{"formula": "clean (111) surface of copper", "case": "reaction [C4H11O3Si]H* + Ru(EtCp)2 → [C4H11O3Si]Ru(EtCp)* + EtCpH (Ru(EtCp)2 = bis(ethylcyclopentadienyl)ruthenium) at a full inhibitor layer of butyltrihydroxysilane (bound by Si(nBu)(OH)3 → SiC4H11O3* + ½ H2; 5.4 per nm²), A = 1.48 nm², P = 10 Pa", "xc": "transition-state theory on r2SCAN+rVV10", "remark": "not checked against measurements; from a constrained structure, not a true saddle; the final products' energy is unknown; the reference layer relaxed to a lower form; with estimated vibrations", "log10 of the net rate per site in s⁻¹, ignoring competing reactions (150 °C)": -76.7, "log10 of the net rate per site in s⁻¹, ignoring competing reactions (250 °C)": -62.2, "log10 of the net rate per site in s⁻¹, ignoring competing reactions (350 °C)": -52.3}